[GGA-PBEsol] GaIr3Y2 in R-3m, neutral Ga vacancy defect (v_Ga), 24-atom supercell (remark: doubtful: the average over energy may be far from the value at the Fermi level itself, and can even change the other way): density of states within about 0.4 eV of the Fermi energy = 0.697 states/eV per atom
[r²SCAN] Ta2CrMn3 in R-3m, Zn substituting for Mn, 8.33% Zn (remark: doubtful): density of states within about 0.4 eV of the Fermi energy = 0.794 states/eV per atom, spin polarization near the Fermi level = 18.71 %, cell spin magnetic moment = 15.16 μ_B, maximum local spin moment = 2.353 μ_B